{"compound": "rhombohedral CaCoF6", "space_group": "R-3, no. 148", "method": "r2SCAN+U shifted to the HSE06 gap", "E_onset (direct absorption, α = 1/μm) [eV]": 3.86, "calculated absorption onset energy minus bandgap [eV]": 0.17, "E_onset (direct absorption, α = 10/μm) [eV]": 4.76, "direct absorption coefficient at 589 nm [per μm]": 0.00, "ideal solar cell efficiency for a 0.5 μm thick absorber with direct absorption only [%]": 0.1}
{"compound": "orthorhombic PbY2NpO8", "space_group": "Cmmm, no. 65", "method": "r2SCAN shifted to the HSE06 gap", "E_onset (direct absorption, α = 1/μm) [eV]": 3.96, "calculated absorption onset energy minus bandgap [eV]": 0.99, "E_onset (direct absorption, α = 10/μm) [eV]": 4.55, "direct absorption coefficient at 589 nm [per μm]": 0.00, "ideal solar cell efficiency for a 0.5 μm thick absorber with direct absorption only [%]": 0.2}
{"compound": "orthorhombic Cs3Pb2Cl4F3", "space_group": "Imm2, no. 44", "method": "r2SCAN shifted to the HSE06 gap + SOC", "E_onset (direct absorption, α = 1/μm) [eV]": 3.15, "calculated absorption onset energy minus bandgap [eV]": 0.06, "E_onset (direct absorption, α = 10/μm) [eV]": 3.88, "direct absorption coefficient at 589 nm [per μm]": 0.00, "ideal solar cell efficiency for a 0.5 μm thick absorber with direct absorption only [%]": 3.0}
{"compound": "monoclinic KSeH", "space_group": "P2_1/m, no. 11", "method": "r2SCAN+rVV10 shifted to the HSE06 gap", "E_onset (direct absorption, α = 1/μm) [eV]": 3.83, "calculated absorption onset energy minus bandgap [eV]": 0.03, "E_onset (direct absorption, α = 10/μm) [eV]": 4.79, "direct absorption coefficient at 589 nm [per μm]": 0.00, "ideal solar cell efficiency for a 0.5 μm thick absorber with direct absorption only [%]": 0.2}
{"compound": "monoclinic C6H8O5", "space_group": "P2/c, no. 13", "method": "r2SCAN+rVV10 shifted to the HSE06 gap", "E_onset (direct absorption, α = 1/μm) [eV]": 4.16, "calculated absorption onset energy minus bandgap [eV]": 0.26, "E_onset (direct absorption, α = 10/μm) [eV]": 4.48, "direct absorption coefficient at 589 nm [per μm]": 0.00, "ideal solar cell efficiency for a 0.5 μm thick absorber with direct absorption only [%]": 0.0}
{"compound": "trigonal CsErMnCl6", "space_group": "P312, no. 149", "method": "r2SCAN+U+rVV10 shifted to the HSE06 gap", "remark": "4f levels left out", "E_onset (direct absorption, α = 1/μm) [eV]": 5.81, "calculated absorption onset energy minus bandgap [eV]": 0.29, "E_onset (direct absorption, α = 10/μm) [eV]": 6.82, "direct absorption coefficient at 589 nm [per μm]": 0.00, "ideal solar cell efficiency for a 0.5 μm thick absorber with direct absorption only [%]": 0.0}
{"compound": "trigonal Pb3Ga3Ge2SbO14", "space_group": "P321, no. 150", "method": "r2SCAN shifted to the HSE06 gap", "E_onset (direct absorption, α = 1/μm) [eV]": 4.61, "calculated absorption onset energy minus bandgap [eV]": 0.74, "E_onset (direct absorption, α = 10/μm) [eV]": 5.01, "direct absorption coefficient at 589 nm [per μm]": 0.00, "ideal solar cell efficiency for a 0.5 μm thick absorber with direct absorption only [%]": 0.0}
{"compound": "monoclinic Rb2Sr2UO6", "space_group": "C2/m, no. 12", "method": "r2SCAN shifted to the HSE06 gap", "E_onset (direct absorption, α = 1/μm) [eV]": 4.85, "calculated absorption onset energy minus bandgap [eV]": 0.62, "E_onset (direct absorption, α = 10/μm) [eV]": 5.18, "direct absorption coefficient at 589 nm [per μm]": 0.00, "ideal solar cell efficiency for a 0.5 μm thick absorber with direct absorption only [%]": 0.0}
{"compound": "monoclinic Rb2Ca2Si3O9", "space_group": "Pc, no. 7", "method": "r2SCAN shifted to the HSE06 gap", "E_onset (direct absorption, α = 1/μm) [eV]": 6.48, "calculated absorption onset energy minus bandgap [eV]": 0.68, "E_onset (direct absorption, α = 10/μm) [eV]": 7.56, "direct absorption coefficient at 589 nm [per μm]": 0.00, "ideal solar cell efficiency for a 0.5 μm thick absorber with direct absorption only [%]": 0.0}
{"compound": "monoclinic Rb(NH3)2Br", "space_group": "C2/c, no. 15", "method": "r2SCAN+rVV10 shifted to the HSE06 gap", "E_onset (direct absorption, α = 1/μm) [eV]": 5.53, "calculated absorption onset energy minus bandgap [eV]": 0.15, "E_onset (direct absorption, α = 10/μm) [eV]": 6.56, "direct absorption coefficient at 589 nm [per μm]": 0.00, "ideal solar cell efficiency for a 0.5 μm thick absorber with direct absorption only [%]": 0.0}
{"compound": "triclinic C8H6F3N5O2", "space_group": "P-1, no. 2", "method": "r2SCAN+rVV10 shifted to the HSE06 gap", "E_onset (direct absorption, α = 1/μm) [eV]": 4.58, "calculated absorption onset energy minus bandgap [eV]": 0.25, "E_onset (direct absorption, α = 10/μm) [eV]": 4.63, "direct absorption coefficient at 589 nm [per μm]": 0.00, "ideal solar cell efficiency for a 0.5 μm thick absorber with direct absorption only [%]": 0.0}
{"compound": "Ca2HfO4", "space_group": "Pbca", "method": "r2SCAN shifted to the HSE06 gap", "E_onset (direct absorption, α = 1/μm) [eV]": 6.26, "calculated absorption onset energy minus bandgap [eV]": 0.19, "E_onset (direct absorption, α = 10/μm) [eV]": 6.69, "direct absorption coefficient at 589 nm [per μm]": 0.00, "ideal solar cell efficiency for a 0.5 μm thick absorber with direct absorption only [%]": 0.0}